| formula | space group | system | theory | result | experimental value |
|---|---|---|---|---|---|
| trigonal Ta2V4O9 | P-3c1, trigonal | - | r2SCAN+U with independent particles and r2SCAN+U's gap | spread of the absorption onset energy E_onset between polarisations 0.01 eV; ion-clamped dielectric constant within the independent-particle approximation (IPA) 7.90; optical absorption coefficient α at 589 nm 26.58 per μm; photovoltaic efficiency limit for an absorber thickness of 30 nm 21.0 % | - |
| monoclinic MgBeTi2V2O8 | P21, monoclinic | - | r2SCAN+U with independent particles and r2SCAN+U's gap | spread of the absorption onset energy E_onset between polarisations 0.14 eV; ion-clamped dielectric constant within the independent-particle approximation (IPA) 6.95; optical absorption coefficient α at 589 nm 3.57 per μm; photovoltaic efficiency limit for an absorber thickness of 30 nm 7.1 % | - |
| trigonal Mg13ZnSe14 | P3m1, trigonal | gap: G0W0, wavelength: 589, thickness: 500 | r2SCAN with independent particles and G0W0's gap | spread of the absorption onset energy E_onset between polarisations 0.56 eV; optical absorption coefficient α at 589 nm 0.00 per μm; photovoltaic efficiency limit for an absorber thickness of 500 nm 6.0 %; ion-clamped dielectric constant within the independent-particle approximation (IPA) 5.48 | - |
| trigonal RbErMgBr6 | P312, trigonal | gap: HSE06, wavelength: 589, thickness: 500 | r2SCAN+rVV10 with independent particles and HSE06's gap | spread of the absorption onset energy E_onset between polarisations 0.09 eV; optical absorption coefficient α at 589 nm 0.00 per μm; photovoltaic efficiency limit for an absorber thickness of 500 nm 0.0 %; ion-clamped dielectric constant within the independent-particle approximation (IPA) 2.91; Abbe coefficient 31.6 | - |
| tetragonal La2Ti2O5S2 | I4/mmm, tetragonal | gap: HSE06, wavelength: 589, thickness: 500 | r2SCAN with independent particles and HSE06's gap | spread of the absorption onset energy E_onset between polarisations 0.04 eV; optical absorption coefficient α at 589 nm 0.09 per μm; photovoltaic efficiency limit for an absorber thickness of 500 nm 7.4 %; ion-clamped dielectric constant within the independent-particle approximation (IPA) 5.71 | - |
| triclinic Cu2Hg3Ga2S2Cl6 | P-1, triclinic | gap: own, wavelength: 1064, thickness: 500 | r2SCAN with independent particles and HSEsol's gap | spread of the absorption onset energy E_onset between polarisations 0.53 eV; optical absorption coefficient α at 1064 nm 0.00 per μm; photovoltaic efficiency limit for an absorber thickness of 500 nm 11.3 %; ion-clamped dielectric constant within the independent-particle approximation (IPA) 4.61 | - |
| Cu2CdSiSeS3 | Cm | - | r2SCAN with independent particles and HSE06's gap | spread of the absorption onset energy E_onset between polarisations 0.10 eV; ion-clamped dielectric constant within the independent-particle approximation (IPA) 6.55; photovoltaic efficiency limit for an absorber thickness of 500 nm 17.3 %; optical absorption coefficient α at 589 nm 0.00 per μm | - |
| ZrI3 | Pmmn | - | r2SCAN+rVV10 with independent particles and HSE06's gap | spread of the absorption onset energy E_onset between polarisations 0.31 eV; ion-clamped dielectric constant within the independent-particle approximation (IPA) 7.31; photovoltaic efficiency limit for an absorber thickness of 30 nm 8.6 %; optical absorption coefficient α at 589 nm 14.32 per μm | - |
| monoclinic Cs4Pr2Se3S4 | P2, monoclinic | gap: HSE06, wavelength: 589, thickness: 500 | r2SCAN with independent particles and HSE06's gap | spread of the absorption onset energy E_onset between polarisations 0.78 eV; optical absorption coefficient α at 589 nm 2.17 per μm; photovoltaic efficiency limit for an absorber thickness of 500 nm 18.1 %; ion-clamped dielectric constant within the independent-particle approximation (IPA) 4.90 | - |
| triclinic Fe5O6 | P-1, triclinic | - | r2SCAN+U with independent particles and r2SCAN+U's gap | spread of the absorption onset energy E_onset between polarisations 0.31 eV; ion-clamped dielectric constant within the independent-particle approximation (IPA) 5.82; optical absorption coefficient α at 589 nm 1.05 per μm; photovoltaic efficiency limit for an absorber thickness of 30 nm 6.7 % | - |
| trigonal calcium metatantalate | P-31m, trigonal | gap: HSE06, wavelength: 589, thickness: 500 | r2SCAN with independent particles and HSE06's gap | spread of the absorption onset energy E_onset between polarisations 0.06 eV; optical absorption coefficient α at 589 nm 0.00 per μm; photovoltaic efficiency limit for an absorber thickness of 500 nm 0.0 %; ion-clamped dielectric constant within the independent-particle approximation (IPA) 3.92; Abbe coefficient 36.9 | - |
| orthorhombic copper germanate | - | - | r2SCAN+U+rVV10 with independent particles and r2SCAN+U+rVV10's gap | spread of the absorption onset energy E_onset between polarisations 0.04 eV; ion-clamped dielectric constant within the independent-particle approximation (IPA) 3.92 | electronic permittivity = 3.5 (along x) |